DFT results

Formula	System	Theory	Remark	Result
organosilica glass (SiCOH) with equimolar CH3 and Si (model composition Si22C22O33H66)	reaction Si-CH3 + H2 → Si-H + CH4 of one molecule with one Si-CH3 bond, product geometry, one site chosen for a low TS energy (before reaction: bond length 1.85 Å, Si under attack bound to 2 O and 2 C, departing C bound to 3 H and 1 Si at 111°, 111° and 113° from the bond)	r²SCAN+rVV10	the glass is a bond-switching model	Bader charge of the attacked Si 3.01 e; Bader charge of the molecule's attacking H -0.67 e
single molybdenum adatom on W(110) whose surface layer is a quarter Sb	-	DFT-PBEsol	the same calculation in r2SCAN+rVV10 missed its lab check on metal adatoms; the adatom is metastable, as it's lower once it enters or rearranges the surface; the added element's arrangement is assumed	adsorption energy from the free atom (negative if bound) -5.150 eV
clean β-Ga2O3(010) surface	reaction Ga(acac)3* + 3 H* (on O) → Ga vacancy holding 3 H + Ga(acac)3(g) at a top Ga atom (originally bonded to 3 O), simulation cell with a 1.37 nm² cross-section parallel to the surface	ωB97M-V//r²SCAN+rVV10	not checked against measurements; crowded by its periodic images; the surface is metastable, as it has a lower form	desorption energy of the etch product 4.64 eV
α-cristobalite SiO2 (101) with silanol number αOH = 4.9 nm⁻² (single silanols)	surface O atom (bonded to Si, and to Ru of the adsorbate; accepting an H bond from O; 0.4 Å below the adsorbate-free surface's top heavy atom) beside the adsorbed product of the step O-H* + RuCpEt(CO)2 → O-Ru(C5H5)(CO)2* + C2H6, 0.61 nm⁻² coverage	PBEsol ΔSCF on r²SCAN+rVV10 geometries	its lab check passed, but had no case like this; the product may have lower forms	core-level O 1s binding energy (from the vacuum level of the adsorbate-free surface, calibrated to one measured line) 536.32 eV; core-level O 1s binding-energy shift (relative to the substrate's own line) -1.62 eV
clean Si(111)-(2×2) adatom reconstruction	reaction SiH2Cl2(g) → SiH2Cl* + Cl* (dissociative adsorption; SiH2Cl goes to the Si rest atom and Cl to the Si adatom) at an adatom and the nearest rest atom (bare Si and bare Si), cell cross-section 1.54 nm² parallel to the surface	RPBE//r²SCAN+rVV10	not checked against measurements	adsorption energy before reaction (negative if bound) 0.18 eV; reaction energy (from the separated reactants to the product) -1.40 eV
gaseous Si(CF3)Cl3	name: trichloro(trifluoromethyl)silane	ωB97M-V without VV10//ωB97X-D3(BJ)	not checked against measurements	mean static electronic polarizability 11.7 Å³
H-terminated Si0.5Ge0.5(100)-(2×1) (one H per dimer atom)	F atom (bonded to Si of the surface) of reacted XeF2 (split into Xe (with no bond to the surface), F (on Si) and F (on Ge)), 0.82 nm⁻² coverage	HSE06 ΔSCF on r²SCAN+rVV10 geometries	its lab check passed, but had no case like this; one random arrangement of the alloy; other products may be lower	core-level F 1s binding energy (from the vacuum level of the adsorbate-free surface, calibrated to one measured line) 690.37 eV
SiCl3* → SiCl2* + Cl* on Rh(211)	-	optB88-vdW//rev-vdW-DF2	the same calculation in rev-vdW-DF2 missed its lab check; no saddle was found on the path	energy of the proposed path's top above the adsorbed reactant 0.07 eV
SiH3(NiPr2) on O-terminated TiN(111), with 1 ML O in the next-layer N sites and 1/3 of the O atoms capped by H	non-dissociative adsorption, θ = 1.08 nm⁻²	vdW-DF2	not checked against measurements; an idealized termination	adsorption energy (negative if bound) -0.78 eV
amorphous In-Ga-Zn oxide (In:Ga:Zn = 1:1:2)	O vacancy (charge +1; the missing O was bonded to 1 Ga and 2 Zn; nearest metals Ga at 1.8 Å, Zn at 2.0 Å, Zn at 2.4 Å, Zn at 3.5 Å and Zn at 3.7 Å)	HSE06 on r²SCAN geometries	not checked against measurements; a learned potential made the glass; this form is never the stable one in HSE06	standard deviation of the whole ESR pattern from In, Ga and H hyperfine splittings 59.7 mT; standard deviation of the whole ESR pattern from In, Ga and H hyperfine splittings (without the nucleus that adds most) 8.6 mT; participation ratio of the spin (as a share of a cell of about 160 atoms) 0.041
TaF5 adsorbed on single-layer MoS2 without a substrate	non-dissociative adsorption, θ = 0.72 nm⁻²	rev-vdW-DF2//r²SCAN+rVV10	not checked against measurements; counts from the monomer, though the vapour can be largely dimers	adsorption energy (negative if bound) -0.40 eV
Co(0001) surface reaction Cp + O → cyclo[CCHCHCHCH] + OH (all species adsorbed)	-	harmonic transition-state theory on optB88-vdW//rev-vdW-DF2	the same calculation in rev-vdW-DF2 missed its lab check on barriers	log10 of the forward rate constant in s⁻¹ (200 °C, per site at unit coverages) -1.1; log10 of the forward rate constant in s⁻¹ (300 °C, per site at unit coverages) 1.4; log10 of the forward rate constant in s⁻¹ (400 °C, per site at unit coverages) 3.2; log10 of the backward rate constant in s⁻¹ (300 °C, per site at unit coverages) 9.1
zincite (ZnO)	Mg–vacancy defect pair (Mg(Zn)–V(Zn)), charge -1, spin 1/2, about Cs symmetry, nucleus: Zn with 4 O at 1.92 to 2.01 Å, 2.01 Å from the atom with the most spin	DFT-HSE06	-	quadrupole coupling eQVzz/h of ⁶⁷Zn 16.8 MHz; field-gradient asymmetry η 0.24; net spin on the atom (in its Voronoi cell) 0.007 electrons; net s spin on the atom (in its PAW sphere) -0.004 electrons; net p spin on the atom (in its PAW sphere) -0.007 electrons; net d spin on the atom (in its PAW sphere) 0.019 electrons
a free-standing (011) film of 8 cation layers cut from monoclinic (P21/c) Hf0.5Zr0.5O2	Hf and Zr in alternate planes, at -3% biaxial strain, bare	PBEsol on r²SCAN+rVV10 geometries	not checked against measurements	surface energy (mean of both faces, relative to the equally strained crystal) 1.53 J/m2; energy relative to the bulk monoclinic (P21/c) phase without strain 485.8 meV per cation; energy of the equally strained crystal that it was cut from relative to the bulk monoclinic (P21/c) phase without strain 62.0 meV per cation; magnitude of the difference between its faces' vacuum levels 0.08 eV
amorphous ternary oxide containing indium and zinc in a mole ratio of 1 to 2	O atom (bonded to 2 In and 2 Zn; 3.42 Å from the defect) at interstitial H (charge -1; as a hydroxyl; nearest metals In at 2.6 Å, Zn at 2.7 Å, In at 2.8 Å, Zn at 2.8 Å and Zn at 2.9 Å)	DFT-r2SCAN	such values missed their lab check; a learned potential made the glass; metals trap two of the electrons, and in HSE06 such forms are almost never as stable as charge +1; includes a lasting rearrangement of the glass	quadrupole coupling C_Q of ¹⁷O 1.98 MHz; field-gradient asymmetry η 0.26
B1 MgO	Mg-site Sr, charge-neutral	DFT-HSE06	-	distance from Sr to O (the 6 nearest O) 2.27 Å; stretching force constant between Sr and O (the 6 nearest O) 7.4 eV/Å²